Computed values

* orthorhombic HfZrO4 (HZO) [Cmmm], substitutional carbon impurity at the hafnium site (C_Hf), optimal growth conditions for doping, C at -1.89 eV and Hf at -9.21 eV on a chemical-potential scale where the pure elements are 0: r2SCAN with HSE06 band edges (remark: the host itself is unstable; the chemical potentials are unsure; not checked against measurements) formation energy in the +4 charge state with the Fermi level at the valence band maximum -0.41 eV, formation energy in the +3 charge state with the Fermi level at the valence band maximum 0.57 eV, formation energy in the +2 charge state with the Fermi level at the valence band maximum 2.06 eV, formation energy in the 0 charge state with the Fermi level at the valence band maximum 2.59 eV, formation energy in the -1 charge state with the Fermi level at the valence band maximum 7.34 eV, formation energy in the -2 charge state with the Fermi level at the valence band maximum 10.79 eV
* TS1 for aqueous H2SO4-assisted Si–O hydrolysis of the SiO2 model cluster Si(OSiH3)F2-OSiH3, 3 further explicit waters, etchant at 1 mol/L, its parts already together, associative path; at this point: Si-O forms: B3LYP-D4/C-PCM length of the Si–O bond to the leaving group 1.611 Å, imaginary frequency magnitude 144 1/cm, interatomic distance r(Si-O) for the developing bond 2.272 Å, ∠(incoming group···central atom–leaving group) 81 °
* orthorhombic Hf0.5Zr0.5O2 capacitor with W(001) electrodes and 6.0 excess oxygen atoms per nm², added O atom (bonded to 4 W at 1.95 to 2.12 Å; in the electrode's outer plane that the polarization points away from) at interstitial O (in the electrode's outer plane that the polarization points away from) in a stack: r2SCAN ΔSCF (remark: atoms' shifts narrowly missed their lab check; one small model of the interface; the stack has a lower, rebuilt form; the shift's zero is unsure by a few tenths of an eV) core-level O 1s binding-energy shift (relative to the mean line 3 to 5.5 Å from the metal in the orthorhombic Hf0.5Zr0.5O2 without the defect) 1.41 eV
* aqueous cleavage of the Sn-O bond of Sn(OH)3-OSn(OH)3 (a cluster model of SnO2) by oxalic acid, 3 additional explicit waters, etchant concentration 1 mol/L, via initial coordination of the entering group to the metal: ωB97M-V/C-PCM//B3LYP-D4 (remark: this method missed its lab check; the change with temperature is unreliable; rough, as its top isn't a saddle; the metal has fewer neighbors than in many solids, so may react far more easily than its film; the metal may hold too few waters; ωB97M-V's barriers on metals are below measured ones; forms with a further bridge, which can be much lower, were left out) log10(k_Eyring/s⁻¹) per bond at 80 °C with 1 mol/L etchant 5.2
* freestanding HfO2 membrane with (110) faces and 2 cation layers, derived from the tetragonal P42/nmc polymorph, indices based on a 3.6 × 3.6 × 5.2 Å unit cell, F substituted for 2 O per 26 Å² on each face, 2 F per O removed: r2SCAN+rVV10 (remark: not checked against measurements; the film left that phase as it relaxed, and what it became depends on the search) mean bond length of surface fluorine with 2 cation neighbours 2.10 Å, Bader partial charge averaged over surface fluorine atoms bridging 2 cations -0.74 e, mean bond length of surface oxygen with 3 cation neighbours 2.06 Å, Bader partial charge averaged over surface oxygen atoms bridging 3 cations -1.28 e
* HF on the fluorinated (111) surface of bixbyite Y2O3 carrying 3.1 bridging F atoms per nm², molecularly adsorbed at 0.52 per nm²: r2SCAN+rVV10 (remark: at best metastable, as a reacted form is lower in r2SCAN+rVV10) shortest F_ads–Y_surf bond distance 2.35 Å, shortest H···F hydrogen-bond distance in F-H···F, adsorbate as donor 1.29 Å, largest change in d(F–H) from the free to the adsorbed molecule 0.105 Å
* V_O near the Si2N2O/Si(001) interface, at a depth of 1.8 Å in amorphous Si2N2O from interface 2, 2-fold coordinated by Si: DFT (r2SCAN) (remark: one site in one model; one charge is only metastable; a lower state of another sort isn't counted; the same calculation in HSE06 missed its lab check) (+2/+1) charge transition level above the Si VBM -0.36 eV
* zinc-blende GaAs [F-43m], interstitial N, charge 0, spin 1/2, about C2v symmetry, nucleus: As with 4 Ga at 2.47 to 2.56 Å, 3.88 Å from the atom with the most spin, mean of 2 alike: hybrid DFT (HSE06) (remark: the isotropic part lacks core polarization; in a test radical the isotropic part was over 25% off the all-electron value) arsenic-75 hyperfine tensor eigenvalue with the smallest absolute value 31.6 MHz, ⁷⁵As hyperfine principal component A_2 (ordered by magnitude) 32.6 MHz, largest-magnitude principal value of the ⁷⁵As hyperfine tensor 36.5 MHz